{"formula": "GeSSe", "sg": "P3m1", "case": "sheet, 2 layers", "xc": "MACE-MPA-0+D3(BJ) (machine-learned potential)", "energy of cleavage [J m⁻²]": 0.39}
{"formula": "Co6MgSi2Ge4", "sg": "P-6m2", "xc": "DFT (r2SCAN)", "ΔEf [eV per atom]": -0.18}
{"formula": "Ruddlesden–Popper Nb2SrLi2O7", "sg": "Cmcm", "case": "point defect Vac_Nb (q = 0), 24-atom cell, μi = μi(pure element)", "xc": "DFT-PBE", "formation enthalpy [eV]": 16.46}
{"formula": "GeSiCSn", "sg": "R3m", "xc": "DFT (LDA)", "density of states N(E) averaged over approximately EF ± 0.4 eV [states/eV per atom]": 0.185}